crystal  space group  case  method  Curie temperature from linear response [K]
cubic Fe₇Sn  #229  transition: Curie  r²SCAN linear response, Monte Carlo  1614
orthorhombic Gd₂Mn₂Ni₅Cu₃  #63  transition: Curie  r²SCAN+U linear response, Monte Carlo  616
tetragonal CoNi₄  #87  transition: Curie  r²SCAN linear response, Monte Carlo  1312
cubic LuYCo₄  #216  transition: Curie  r²SCAN linear response, Monte Carlo  696